Calculated properties

According to r2SCAN meta-GGA, a (110)-oriented surface of InZnSr₄ in No. 123 (slab thickness = 5.6 Å) has a specific surface energy of 0.46 J/m^2. According to WC, a neutral Au-on-In antisite in InAu2Sb in P-6m2 (32-atom cell) has a density of electronic states g(E) within roughly 0.4 eV on either side of the Fermi level of 0.320 states/eV per atom. At the DFT-LDA level, BiI₂Br in No. 1 shows a formation energy from the elements of -0.99 eV atom⁻¹. At the HSE06 hybrid DFT level, H at the O position (H(O)) in dinickel orthosilicate spinel (x_H = 12.5%) (remark: doubtful: two programs disagree under PBEsol) shows a calculated widest gap in the density of states around EF of 2.147 eV.